SrMoO4 (Cmcm) by DFT (LDA) (remark: doubtful: it includes the strain energy of another functional's geometry) => formation energy per atom -2.83 eV per atom; vs observed: SrMoO4 (I41/a): formation enthalpy = -1561.1 kJ/mol (298 K)
trigonal ordered InP0.25As0.25Sb0.5 (P3m1, no. 156) by PET-OMat-S (machine-learned potential) => formation energy per atom -0.13 eV per atom
orthorhombic MoWNbSi6 (Fmm2, no. 42) by DFT-PBEsol => formation energy per atom -0.54 eV per atom
tetragonal NiRhCaGe2 (I-4m2, no. 119) by SOGGA => formation energy per atom -0.67 eV per atom